Calculated properties

clean β-Si₃N₄(0001) surface, etch step *NH + HF(g) → F (on 1 Si) + *NH-H (HF splitting its H-F bond; once the site has reacted with 1 HF), simulation box with 1.50 nm² in-plane area; r²SCAN+rVV10 (remark: the surface is metastable, as it has a lower form); length of the new N-H bond in the product: 1.03 Å